With RPBE, we obtain for an O vacancy near the interface of amorphous Al2O3 on β-Ga2O3(-201) (1.1 Å into the β-Ga2O3 from interface 1, total charge 0, reaction: the O vacancy + H2 → 2 H on its cations) (remark: one path at one site in one model; not checked against measurements) an energy of the initial state relative to the neutral site alone and H2 in the gas of 2.90 eV, an energy of the transition state relative to the neutral site alone and H2 in the gas of 3.17 eV and an energy of the final state relative to the neutral site alone and H2 in the gas of 2.18 eV.

With r²SCAN with a full core hole, we obtain for a random O atom in amorphous phase of In-Ga-Zn-O with 5:1:3 cation stoichiometry (defect-free) (remark: such values missed their lab check; a learned potential made the glass) an onset of the O K-edge absorption (where the cross-section reaches 0.25 Mb, with 1 eV broadening, calibrated to ZnO's measured peak, mean over the 3 sites where it's bonded to 2 In and 1 Zn) of 531.18 eV, an onset of the O K-edge absorption (where the cross-section reaches 0.25 Mb, with 1 eV broadening, calibrated to ZnO's measured peak, mean over the 7 sites where it's bonded to 2 In and 2 Zn) of 531.85 eV, an onset of the O K-edge absorption (where the cross-section reaches 0.25 Mb, with 1 eV broadening, calibrated to ZnO's measured peak, mean over the 4 sites where it's bonded to 3 In) of 531.27 eV, an onset of the O K-edge absorption (where the cross-section reaches 0.25 Mb, with 1 eV broadening, calibrated to ZnO's measured peak, mean over the 5 sites where it's bonded to 3 In and 1 Zn) of 531.65 eV, a centroid of the O K-edge absorption (over 528 to 548 eV, with 1 eV broadening, calibrated to ZnO's measured peak, mean over 32 sites) of 538.39 eV and a centroid of the O K-edge absorption (over 528 to 548 eV, with 1 eV broadening, calibrated to ZnO's measured peak, lowest of 32 sites) of 537.93 eV.

With HSE06, we obtain for the N_O substitution in the TaN(001)/amorphous Al2O3/TaN(001) sandwich containing 4.8 extra O per nm² (2.1 Å from the terminating plane of the electrode at interface 1, local bonding 2 Al + 1 Ta, density per area 8.0×10¹³ cm⁻²) (remark: one site in one model; only its sign was checked against measurements) a shift of the electron barrier (positive if the effective work function rises) of 0.05 eV.

With PBEsol, we obtain for an adsorbed Rh atom on fcc-Rh(100) (supercell enlarged to 175 sites, unreconstructed) (remark: not checked against measurements) a formation energy (against the bulk) of 0.95 eV.

With scalar-relativistic r²SCAN, we obtain for the Lu–W pair (neutral atoms, isolated) (most stable electronic state found within the spin-unrestricted approach) an expectation value of S² (1.5 Å apart) of 0.76, an expectation value of S² (1.6 Å apart) of 0.76, an expectation value of S² (1.8 Å apart) of 3.81, an expectation value of S² (2 Å apart) of 3.91 and an expectation value of S² (2.2 Å apart) of 4.02.

With r2SCAN, we obtain for O-site N paired with a H interstitial defect (N_O–H_i) in baddeleyite-type hafnium(IV) oxide (charge 0, at a 3-fold site of O, C1 symmetry, atom: the defect's H, with 1 N and 2 Hf as neighbours) a single-atom (Einstein) wavenumber (stiffest axis, with all other atoms held) of 3282 cm-1, a single-atom (Einstein) wavenumber (middle axis, with all other atoms held) of 878 cm-1 and a single-atom (Einstein) wavenumber (softest axis, with all other atoms held) of 667 cm-1.

Calculations on the reaction SiH2I2 → SiH2I* + I* on bare TiN(100) (1.16 nm² cell) with RPBE//r²SCAN+rVV10 (remark: not checked against measurements) yield a reaction energy (from the separated reactants to the adsorbed products) of -0.90 eV.

With r2SCAN, we obtain for amorphous In-Zn oxide (In:Zn = 2:1) (remark: a learned potential made the glass) an electronic dielectric constant of 4.54 and a density of 6.48 g/cm³.